Computed values

Task: estimate the DFT-r2SCAN result for an O atom (bonded to 1 Ga and 3 Zn; 2.39 Å from the defect) at interstitial H (charge -1; as H on metal; nearest metals Ga at 1.7 Å, Ga at 1.8 Å, Zn at 2.7 Å, Zn at 3.0 Å and Ga at 3.1 Å) in amorphous ternary oxide containing gallium and zinc in a mole ratio of 2 to 1 (remark: not checked against measurements; a learned potential made the glass; usually not the lowest form at this charge; without the cell's charged background, about 0.2 eV higher per unit of positive charge; with the core hole its sign may differ).
Answer: initial-state oxygen 1s core-electron binding energy minus its mean value in the film without defects -0.54 eV and initial-state chemical shift of the O 1s XPS binding energy from the same atom's defect-free value -0.60 eV

Q: What does DFT-r2SCAN give for wurtzite-structure GaN with 33.3% of its cation sites occupied by Lu ((0001) film, +2% biaxial strain, Ga32Lu16N48 SQS cell, homogeneous polarization switching via the h-BN-like structure) (remark: not checked against measurements)?
A: The ΔEsw (switching barrier) is 255.6 meV per formula unit, the energy of the polarization-reversed state with respect to the starting state, for a fixed dopant arrangement is 1.3 meV per formula unit and the spontaneous polarisation along c, taken as half the switched charge is 100.9 μC cm⁻².

Task: estimate the DFT-r2SCAN result for interstitial oxygen near the interface between amorphous HfO2 and the underlying amorphous SiO2 (on the amorphous SiO2 side of interface 1 at 5.0 Å, 1 O + 1 Si neighbours in the 0 state and 2 Si in the -2 state) (remark: one site in one model; shallow levels aren't counted).
Answer: equilibrium charge state for EF = E_VBM of a-HfO2 0.00 e and stable charge state at the CBM of amorphous HfO2 -2 e

Q: What does HSE06 ΔSCF on r²SCAN+rVV10 geometries give for an F atom (in F2HN, which has no bond to the surface; bonded to N; one of 2 alike) of reacted NF3 (split into F2HN (with H from the slab, with no bond to the surface) and F (on Si)) on hydrogen-passivated Si(110) surface with one H per outermost Si atom (θ = 0.80 nm⁻²) (remark: other products may be lower; less sure, as electrons probably drifted into a level that the hole pulls down)?
A: The F 1s binding energy (referenced to the vacuum level of the adsorbate-free surface, calibrated to one measured line) is 692.21 eV.

Q: What does optB88-vdW//rev-vdW-DF2 give for the reaction Ru(acac)2(CO)2* + H* → Ru(acac)(CO)2* + Hacac* on Ru(10-15) (Hacac: acetylacetone (enol), acac: acetylacetonate) (remark: the same calculation in rev-vdW-DF2 missed its lab check; a lower path, on which other bonds change too, may exist; the barrier may be far too high, as the path may not begin at the reactant's lowest pose; only an estimate, as no saddle converged)?
A: The energy barrier measured from the isolated adsorbed reactants is 0.89 eV.

Q: What does HSE06-D3(BJ)//r²SCAN+rVV10 give for the reaction H* + H* → H2(g) (recombinative desorption) at the two atoms of the upper terrace's last dimer (Si-H and Ge-H) on hydrogen-terminated Si(001)-2×1 surface with SB steps in the rebonded configuration (surface cell area 4.73 nm²) (remark: r2SCAN+rVV10 missed its lab check on barriers)?
A: The activation energy barrier (Ea) is 2.21 eV and the Ea,rev (from adsorbed products) is 0.49 eV.

Q: What does harmonic transition-state theory on rev-vdW-DF2 give for the surface reaction EtCpH(ads) → EtCp(ads) + H(ads) on Ir(100) (EtCpH: 1-ethylcyclopentadiene) (remark: this method missed its lab check on barriers)?
A: The log10(kf/s⁻¹) at 200 °C is 11.1, the log10(kf/s⁻¹) at 300 °C is 11.5, the log10(kf/s⁻¹) at 400 °C is 11.8, the log10(k_rev/s⁻¹) at 300 °C, per site at unit coverages is 3.5 and the log10 of the probability of reaction per surface impingement from the gas at 300 °C is 0.0.

Task: estimate the PBE0-D3(BJ)/SMD//B3LYP-D4 with 12 explicit outer waters result for the aqueous half-reaction [WOF2(OH)2]⁻ + H2O + e⁻ ⇌ [WF2(OH)4]²⁻ (remark: the method's mean absolute error on like measurements is 0.19 V).
Answer: standard reduction potential E° versus the standard hydrogen electrode -1.25 V

Q: What does DFT-r2SCAN give for Cu on Zn's site at the Zn core of the 30° Shockley partial in ZnS (F-43m) (Burgers vector 1/6⟨112⟩, line along ⟨110⟩, glide plane (111), core structure: glide set, unreconstructed, one defect per 15.2 Å of line)?
A: The distance between Cu and its closest neighboring atom at the core, charge -1 is 2.21 Å, the q_Löwdin(Cu) at the dislocation core, defect charge q = -1 is 0.61 e, the distance of the lowest-energy site from the dislocation core centre, charge state -1 is 0.2 Å and the excess Voronoi volume, in the undecorated dislocation core, of the lowest-energy site for defect charge -1 is 14.1 %.

Q: What does ωB97M-V//r²SCAN+rVV10 with a CCSD(T) cluster correction give for the etch step (*Ge)2(*GeH)Ge(SH) + HF(g) + H2O(g) → (*Ge)2(*GeH)GeF + H2O(g) + H2S(g) (HF replacing SH, with H2O as the proton's relay) on (2×1)-reconstructed Ge(100) with SH/H-capped dimers (one of each per dimer), every SH on the same side of the row (site Ge with starting Ge–S and Ge–Ge distances of 2.26 and 2.45, 2.46, 2.50 Å, cell 1.28 nm²) (remark: not checked against measurements)?
A: The initial-state coadsorption energy E_coads for both molecules (negative values indicate binding) is -1.01 eV, the reaction energy at infinite separation of both reactants and products is 0.29 eV, the energy of the adsorbed product state with respect to the separated reactants is 0.11 eV and the energy to desorb both gaseous products is 0.18 eV.

Task: estimate the rev-vdW-DF2//r²SCAN+rVV10 result for the etch step (*O)3SiF + HF(g) → (*O)2SiF2 + *OH (HF breaking the Si-O back bond) on (10-10) α-quartz SiO2 bearing 7.6 vicinal OH groups per nm² (1.31 nm² supercell) (remark: not checked against measurements).
Answer: adsorption energy E_ads before reaction (negative = exothermic) -0.65 eV and product energy relative to the separated reactants -0.34 eV

Task: estimate the HSE06 ΔSCF on r²SCAN geometries result for a Ga atom (with a share of the trapped electrons; neighbours O at 1.90, 1.94 and 1.99 Å; nearest metal Zn at 2.47 Å; 1.79 Å from the defect) at an O vacancy holding one H (charge -1; as H on metal; the missing O was bonded to 1 Ga and 3 Zn; nearest metals Zn at 1.7 Å, Ga at 1.8 Å, Zn at 2.1 Å, Zn at 2.1 Å and Ga at 3.4 Å) in amorphous In-Ga-Zn oxide (In:Ga:Zn = 1:3:6) (remark: not checked against measurements; a learned potential made the glass; it may ionize in a larger cell; metals trap two of the electrons, and in HSE06 such forms are almost never as stable as charge +1; without the cell's charged background, about 0.2 eV higher per unit of positive charge).
Answer: Ga 2p core-level binding energy shift relative to the Ga average in the defect-free film -0.89 eV

Q: What does PBEsol ΔSCF on r²SCAN+rVV10 geometries give for a C atom (in C9H23HfN3; bonded to 3 H and C; one of 3 alike) of the adsorbed product of the step O-Hf(NEtMe)3* + O → O-Hf(NEtMe)2(NMeCHMe)* + OH (earlier: Hf(NEtMe)4 binds at O-H and loses NEtMe as HNEtMe) on hydroxylated monoclinic HfO2(-111), with 2.3 terminal OH and 2.3 bridging OH per nm² (coverage 0.76 per nm²) (remark: its lab check passed, but had no case like this; the product may have lower forms)?
A: The C 1s binding energy (referenced to the vacuum level of the adsorbate-free surface, calibrated to one measured line) is 289.72 eV.

Q: What does r²SCAN+rVV10 with HSE06 band edges give for Gd at the Ge position in triclinic ordered GeSe0.25S0.75 (P-1) (an ordered alloy, on the 2i site with 3 S neighbours at a mean 2.44 Å) (remark: a further charge may be stable; this method missed its lab check)?
A: The most positive thermodynamically stable charge state is 1 e and the lower limit of the stable charge states is 0.00 e.

Task: estimate the transition-state theory with Eckart tunneling on PBE0-D3(BJ)//ωB97X-D3(BJ) result for the gas-phase ligand exchange Ir(CH2CHCHCH2)Cp + AlCl3 → Ir(CH2CHCHCH2)Cl + AlCpCl2 (remark: not checked against measurements; in ωB97M-V at 300 °C it's limited by the products' separation, so only an upper bound; the pair may be trapped as a complex).
Answer: log₁₀[k∞(100 °C)/(cm³ molec⁻¹ s⁻¹)] -29.0, log₁₀[k∞(200 °C)/(cm³ molec⁻¹ s⁻¹)] -24.5, log₁₀[k∞(300 °C)/(cm³ molec⁻¹ s⁻¹)] -21.5 and log₁₀[k∞(400 °C)/(cm³ molec⁻¹ s⁻¹)] -19.5

Task: estimate the HSE06 ΔSCF result for a Ga atom (bonded to 4 O at 1.81 to 1.87 Å; 3.4 Å from the defect's centre; 0.2 Å into the amorphous In3GaZn2O8 from the interface) at an O vacancy with added NH (charge +3; spin moment 1 μB; 1.0 Å into the amorphous In3GaZn2O8 from the interface) in a stack of a-Al2O3/a-In3GaZn2O8 stack (remark: atoms' shifts narrowly missed their lab check; one small model of the interface; the mean of any spin-split line; includes a wider rearrangement of the stack; atoms move off their sites).
Answer: Ga 2p core-electron binding energy shift (ΔCEBE), zeroed at the interior average of the amorphous In3GaZn2O8 film without the defect 0.63 eV

Task: estimate the DFT-r2SCAN result for ordered Mn-for-Ga substitution (1 per 8 Ga sites) in AsGa (F-43m) (neutral Ga7MnAs8 supercell, space group F-43m, (111)[11-2] shear, all other stress components relaxed).
Answer: strain energy at 35.9% shear strain 188.2 meV per atom, strain energy at 36.8% shear strain 194.6 meV per atom and strain energy at 38.5% shear strain 207.5 meV per atom

Task: estimate the r²SCAN on HSE06 geometries result for Ca_Zr in monoclinic O2Zr (charge -1, spin 1/2, about C1 symmetry, nucleus: O with 2 Zr at 2.12 to 2.22 Å and 1 Ca at 2.28 Å, with the most spin) (remark: this charge is never the stable one).
Answer: eQV_zz/h at the ¹⁷O nucleus -13.5 MHz and net unpaired spin inside the atomic Voronoi polyhedron 0.759 electrons

Task: estimate the HSE06-D3(BJ)//r²SCAN+rVV10 result for the ligand transfer F* + GeCl4 → Cl* + GeFCl3, which hands Cl to a top Al atom (originally bonded to 4 F and 2 O) on non-crystalline AlOF (surface unit cell of 1.39 nm²) (remark: not checked against measurements; one site of one small amorphous model; the starting site has a lower form).
Answer: E_ads before reaction (negative = bound) -0.62 eV, reaction energy at infinite separation of both reactants and products 0.37 eV, energy of the adsorbed product state with respect to the separated reactants -0.64 eV and E_des(product) 1.01 eV

Q: What does r²SCAN on r²SCAN+rVV10 geometries give for an Al atom (in C3H7AlO; bonded to O, and to 3 O of the surface) of the adsorbed product of the step O-H* + O-AlMe(OiPr)* → (O)2Al(OiPr)* + CH4 (earlier: AlMe2(OiPr) monomer binds at O-H and loses Me as CH4) on amorphous InGaZnO4 with 6.9 OH per nm² (coverage 0.86 per nm²) (remark: one small patch, and a learned potential made the glass; the surface is metastable, as it has a lower form; the product may have lower forms)?
A: The ground-state partial charge on Al from Bader analysis is 2.47 e, the final-state partial charge on Al from Bader analysis, including the charge of the core hole is 2.90 e and the number of electrons gained by the adsorbate on core-hole formation from Bader analysis, which overestimates the charge transfer is 0.45.

Q: What does PBEsol ΔSCF on r²SCAN+rVV10 geometries give for a surface Cu atom (bonded to 9 Cu, and to O of the adsorbate; 0.1 Å above the adsorbate-free surface's top heavy atom; one of 3 alike) beside the adsorbed product of the step MoO2Cl2 → MoOCl2* + O* on bare Cu(111) (coverage 1.14 per nm²) (remark: its lab check passed, but had no case like this; not fully relaxed in its magnetic state; the product may have lower forms)?
A: The Cu 2p3/2 core-level binding energy relative to EF (calibrated against one experimental peak) is 932.42 eV and the ΔEB(Cu 2p3/2) relative to the substrate line is -0.40 eV.

Q: What does PBEsol ΔSCF on r²SCAN+rVV10 geometries give for a C atom (in a molecule with no bond to the surface; bonded to 3 H and C; one of 3 alike) of intact adsorbed dicobalt hexacarbonyl tert-butylacetylene on surface-hydroxylated (0001) α-Al2O3 (areal density of bridging OH = 15.3 nm⁻²) (θ = 0.73 nm⁻²) (remark: not checked against measurements)?
A: The core-level C 1s binding-energy shift (relative to C bonded to 3 H and C in gaseous CCTBA) is -1.04 eV.

Task: estimate the DFT-HSE06 result for O-deficient, Ho-doped monoclinic ZrO2 (P21/c), 18.8% of cation sites holding Ho and 4.69% of O sites empty for charge neutrality (cell and ions relaxed to zero stress, single Zr26Ho6O61 SQS cell).
Answer: mean static k value at fixed strain 18.5, smallest principal value of εr^S (static) 16.5, ε2^S (static, ε1^S ≤ ε2^S ≤ ε3^S, principal values) 19.0 and largest principal static dielectric constant at fixed strain 20.1

Q: What does optB88-vdW//rev-vdW-DF2 give for MoO2F2* → MoOF2* + O* on Mo(110) precovered with 7.1 CH3/nm² (1.12 nm² surface supercell) (remark: the same calculation in rev-vdW-DF2 missed its lab check on clean surfaces' barriers)?
A: The transition-state energy relative to the adsorbed reactant is 0.77 eV and the TS energy vs. gas-phase reactant is -2.23 eV.

Q: What does r²SCAN on r²SCAN+rVV10 geometries give for one N2 molecule in silicon-rich amorphous SiN:H containing 13 at.% hydrogen (modeled as Si52N56H16) (most stable site in a single supercell, center 2.39 Å from the nearest unperturbed host atom, shortest guest–host distance d(N–H) = 2.32 Å) (remark: not checked against measurements; the glass is a bond-switching model; for the intact gas, which may also react with the glass)?
A: The incorporation energy relative to the isolated gas species (negative if bound) is 0.31 eV.

Q: What does DFT-r2SCAN give for an O atom (bonded to 3 Ga; 2.42 Å from the defect) at an O vacancy with one H 2.9 Å away (charge -1; as H on metal; the missing O was bonded to 3 Ga; the metals nearest to the vacant site are Ga at 1.3 Å, Ga at 1.6 Å, Ga at 2.6 Å, Ga at 3.5 Å and Ga at 3.5 Å) in amorphous Ga2O3 (a-Ga2O3) (remark: not checked against measurements; a learned potential made the glass; metals trap two of the electrons; without the cell's charged background, about 0.2 eV higher per unit of positive charge; with the core hole its sign may differ)?
A: The initial-state oxygen 1s core-electron binding energy minus its mean value in the film without defects is -0.12 eV and the initial-state chemical shift of the O 1s XPS binding energy from the same atom's defect-free value is 0.04 eV.

Q: What does DD-RSH-CAM give for Zn_Bi in rhombohedral Bi2Te3?
A: The nearest-neighbour Zn–Te distance, charge state -1 is 2.64 Å and the displacement of Zn from the lattice site in charge state -1 is 1.18 Å.

Q: What does PBEsol on HSE06 geometries give for La_Hf–N_O in ordered Hf0.5Zr0.5O2 (Pc) (polar orthorhombic phase, Hf and Zr in alternate (001) planes, charge +1, spin 1/2, on the O site with 2 Hf and 2 Zr at a mean 2.19 Å, about C1 symmetry, nucleus: O with 2 Zr at 2.15 to 2.36 Å and 2 Hf at 2.18 to 2.33 Å, 2.57 Å from the atom with the most spin) (remark: this charge is never the stable one)?
A: The ¹⁷O Fermi contact term is -11.2 MHz, the electron–nuclear dipolar coupling constant T for ¹⁷O (A∥ = A_iso + 2T) is -7.67 MHz, the eQV_zz/h at the ¹⁷O nucleus is -0.68 MHz and the net unpaired spin inside the atomic Voronoi polyhedron is 0.048 electrons.

Q: What does harmonic transition-state theory on RPBE//rev-vdW-DF2 give for the reaction Ni(CO)4* → Ni(CO)3* + CO* on Ni/Si-terminated NiSi(111) precovered with 5.2 Cl per nm² (1.16 nm² cell) (remark: an adsorbed state may be short-lived; the barrier may be far too high, as the path may not begin at the reactant's lowest pose; the layer rearranges into a higher form than its reference, and a lower one may exist; the search may have missed a lower arrangement of the layer; the barrier may be far too high, as the top wasn't joined to the reactant; no saddle, as the path falls straight to the products; may be too fast, as any rise to the separated fragments isn't counted; the reactant is unbound in this method, so this means little)?
A: The log10(kf/s⁻¹) at 200 °C is -10.3, the log10(kf/s⁻¹) at 300 °C is -6.6 and the log10(kf/s⁻¹) at 400 °C is -4.0.

Task: estimate the r²SCAN with HSE06 band edges result for Sn_La in cubic La2O3 (Ia-3) (lattice site of multiplicity 8 and Wyckoff letter a, bonded to 6 O, bond lengths averaging 2.45 Å) (remark: such peaks were too low in GaN; this method missed its lab check on levels).
Answer: PL peak position for radiative hole capture by the -3 charge state 3.63 eV

Task: estimate the ωB97X-D3(BJ) result for the transition state of the gas-phase protolysis SiH(N(CH3)2)3 + HCl → SiHCl(N(CH3)2)2 + HN(CH3)2 (singlet path).
Answer: interatomic distance R(H-N) of the incipient bond 1.02 Å and Mayer bond order of the incipient H···N bond 0.91

Task: estimate the dielectric-dependent range-separated hybrid r²SCAN result for NO on Se's site in free-standing monolayer 1T-PtSe2 (remark: depends on the cell's size; such values missed their lab check).
Answer: trap level Et − Ev (0/-1) 1.86 eV, trap depth Ec − Et (0/-1) 0.61 eV and position of the 0/-1 defect transition level relative to E_vac -4.58 eV